First-principles data

crystal; case; theory; remark; surface-modification-induced change in vacuum level relative to the electrostatic potential at the slab center [eV]
initially bare Si(100), with buckled dimers (p(2×2)), after adsorbing 1.7 H per nm²; 1.18 nm² cell; rev-vdW-DF2//r2SCAN+rVV10; r2SCAN+rVV10 missed its lab check on level shifts; -0.07
initially uncovered monoclinic-phase HfO₂ (1̄11) facet following adsorption of 5.3 HBr per square nanometre; A = 1.31 nm² per surface cell; r2SCAN+rVV10; a rebuilt layer, which a real surface needn't reach; 1.32
low-quartz SiO₂(0001), initially bare with surface Si-O-Si linkages, after 0.7 O per square nanometer are each substituted with 2 F; A = 1.44 nm² per surface cell; r2SCAN+rVV10; -; 0.06